Simulation summary

LDA (CP2K, on a learned potential's structure, grid ry: 600, mesh ang: 28, transmission mesh ang: 130) predicts that a Σ5(310) grain boundary in Mo with P in hole 1 and S in hole 2 has a specific resistance of 1.364 fΩ m².